{"formula": "Pd4Se2Te3S3", "sg": "P1", "xc": "DFT-LDA", "remark": "doubtful: it includes the strain energy of another functional's geometry", "energy relative to the composition-weighted average of Pd2SeS3 and Pd2SeTe3 in their P21 forms [meV/atom]": 45.59}